Calculated properties

DFT (r2SCAN) run on MoZn6 in Fm-3m finished: reflectivity at 450 nm = 43 %, reflectivity at 550 nm = 43 %, reflectivity at 633 nm = 43 %, reflectivity at 650 nm = 43 %
DFT (r2SCAN) run on TiAsSe in Immm finished: reflectivity at 450 nm = 53 %, reflectivity at 550 nm = 48 %, reflectivity at 633 nm = 50 %, reflectivity at 650 nm = 51 %
DFT (r2SCAN) run on Ca3Au2Zn in P4/mmm finished: reflectivity at 450 nm = 40 %, reflectivity at 550 nm = 46 %, reflectivity at 633 nm = 72 %, reflectivity at 650 nm = 75 %
DFT (r2SCAN) run on TiMnRuIr in F-43m finished: reflectivity at 450 nm = 58 %, reflectivity at 550 nm = 59 %, reflectivity at 633 nm = 55 %, reflectivity at 650 nm = 55 %
DFT (r2SCAN) run on Sr2Au6ZnGe in C2/m finished: reflectivity at 450 nm = 60 %, reflectivity at 550 nm = 60 %, reflectivity at 633 nm = 66 %, reflectivity at 650 nm = 67 %
DFT (r2SCAN) run on LaMg9Ga3 in C2/m finished: reflectivity at 450 nm = 73 %, reflectivity at 550 nm = 76 %, reflectivity at 633 nm = 76 %, reflectivity at 650 nm = 76 %
DFT (r2SCAN) run on Pd9ZnSb2 in P4/mmm finished: reflectivity at 450 nm = 65 %, reflectivity at 550 nm = 65 %, reflectivity at 633 nm = 64 %, reflectivity at 650 nm = 64 %
DFT (r2SCAN) run on Al2SiO in I-42d finished: reflectivity at 450 nm = 49 %, reflectivity at 550 nm = 48 %, reflectivity at 633 nm = 48 %, reflectivity at 650 nm = 47 %
DFT (r2SCAN) run on Ti3Sb in Pm-3n finished: reflectivity at 450 nm = 48 %, reflectivity at 550 nm = 57 %, reflectivity at 633 nm = 59 %, reflectivity at 650 nm = 59 %
DFT (r2SCAN) run on ScHfBi in I4/mmm finished: reflectivity at 450 nm = 43 %, reflectivity at 550 nm = 36 %, reflectivity at 633 nm = 46 %, reflectivity at 650 nm = 47 %
DFT (r2SCAN) run on La3Ga8Al3 in Immm finished: reflectivity at 450 nm = 63 %, reflectivity at 550 nm = 63 %, reflectivity at 633 nm = 66 %, reflectivity at 650 nm = 66 %
r²SCAN+rVV10 run on LaPdBi2 in I4/mmm finished: reflectivity at 450 nm = 46 %, reflectivity at 550 nm = 50 %, reflectivity at 633 nm = 54 %, reflectivity at 650 nm = 54 %